Simulation summary

| crystal | symmetry | case | method | atomic volume [A^3/atom] |
|---|---|---|---|---|
| LaY3Pt4Bi4 | Cm, no. 8 | +1.2% (001) biaxial strain | PBEsol | 25.5 |
| SrCeO3 | P3m1, no. 156 | - | PBEsol | 15.0 |